thiospinel Cr2MgS4 by time-dependent r²SCAN → energy loss at the strongest EEL peak by time-dependent density functional theory 20.8 eV